Formula  Symmetry  System  Functional  Computed smallest direct gap [eV]
MgLi2SiTe4  I-42m  +2% uniaxial strain along [100]  r2SCAN0  3.137